Crystal & Space group & Case & Method & Remark & Isotropic ⁹¹Zr hyperfine coupling a [MHz] \\
\hline
ordered Hf₀.₅Zr₀.₅O₂ & Pc & Al substitutional on Zr, polar orthorhombic phase, Hf and Zr in alternate (001) planes, charge 0, spin 1/2, about C1 symmetry, nucleus: Zr with 7 O at 2.00 to 2.47 Å, 2.47 Å from the atom with the most spin & hybrid DFT (HSE06) & a lower, rearranged state exists; the isotropic part is numerically unsure by about 3 MHz; the isotropic part lacks core polarization & 5.53 \\
monoclinic ZrO2 & P21/c & vacancy of O next to a vacancy of O, charge +1, spin 1/2, on the O site with 4 Zr at a mean 2.21 Å and the O site with 3 Zr at a mean 2.09 Å, about C1 symmetry, nucleus: Zr with 6 O at 2.05 to 2.18 Å, 4.14 Å from the atom with the most spin & DD-PBE0 on HSE06 geometries & hardly checked against measurements for such a metal; much of the isotropic part may be the PAW potential's error; the isotropic part is numerically unsure by about 3 MHz; the orbital term is left out, and may be large; the isotropic part lacks core polarization & -50.8 \\